Mn5Fe2Co3 in #123 by MEAM (force field) → elastic tensor component C44 95.46 GPa, ν_VRH 0.368, polycrystalline longitudinal elastic wave velocity v_l 5.382 km s⁻¹, aggregate shear-wave velocity V_S 2.459 km s⁻¹, Θ_D (elastic) 364.4 K
Mo3Rh in #223 by PET-OMAD-S (machine-learned potential) → volume 14.9 Å³ per atom
Ga2Al5As7 in R3m by r²SCAN → ρ_calc 4.149 g cm⁻³, average distance from each atom to its closest neighbor 2.456 Å, cell parameter a 4.013 Å, lattice parameter c 68.77 Å, ⟨d_NN⟩ (As site, 4-fold coordination) 2.457 Å
Nb4Pt3Rh in #47 by HSE06 → lowest zone-center optical phonon frequency (negative if imaginary) 97.15 1/cm
TaNb3P4 in #11, at p = 3 GPa by GGA-PBEsol → cell parameter a 7.428 Å, b lattice parameter 4.788 Å, lattice parameter c 7.723 Å, ρ_calc 7.734 g cm⁻³, average distance from each atom to its closest neighbor 2.415 Å
Rh2Pd3 in R-3m, at 2 GPa by LDA → D(E) averaged from about 0.2 eV below to about 0.2 eV above E_F 1.726 states/eV per atom
Cs2MnF6 in #164, under biaxial strain of +2% in the (0001) plane by mBEEF → volume 19.2 Å³ per atom
Ba3As2S8 in #164, under biaxial strain of -0.75% in the (0001) plane by BLYP → average electron effective mass 0.38 m_0
Ge2ZrSnO6 in #6 by r²SCAN → formation energy per atom -2.07 eV per atom
CrCdO2 in #166 by GGA-PBEsol → volume 12.6 Å³ per atom
NbIr2Al5 in #139 by HSE06 → D(E) averaged from about 0.2 eV below to about 0.2 eV above E_F 0.058 states/eV per atom, isotropic shear modulus μ (Hill approximation) 112.3 GPa, E_Hill 275.9 GPa, elastic tensor component C11 327.7 GPa, elastic tensor component C12 109.5 GPa, elastic tensor component C13 97.82 GPa
Cu2HfP2 in #164, under biaxial strain of -1% in the (0001) plane by TM → D(E) averaged from about 0.2 eV below to about 0.2 eV above E_F 0.130 states/eV per atom, total energy per atom referenced to zero strain 3.109 meV/atom, direction-averaged in-plane stress σ_ip (positive for tension) -3.125 GPa